DFT results

intermetallic Au<sub>3</sub>Ag<sub>7</sub>Ga (#143), Cd replacing Ag (Cd<sub>Ag</sub>) (next to 7 Ag, 2 Au and 2 Ga), site fraction 1/21 | HSE06 | substitution energy -0.16 eV
Sn4SiGe5 (Cm), In substituting for Sn (site 2 of 4), 1 in 12 | optB88-vdW (remark: doubtful: it includes the strain energy of another functional's geometry) | substitution energy 0.18 eV
lithium aluminum lead oxide (LiAlPb<sub>2</sub>O<sub>6</sub>) (#146), Cd replacing Li (Cd<sub>Li</sub>), site fraction 1/4 | LDA (remark: doubtful: it includes the strain energy of another functional's geometry) | substitution energy 1.78 eV
Hf<sub>3</sub>Rh<sub>2</sub>PdGaAl<sub>2</sub> (#8), Co replacing Rh (Co<sub>Rh</sub>), site fraction 1/6 | optB88-vdW (remark: doubtful: it includes the strain energy of another functional's geometry) | substitution energy 0.86 eV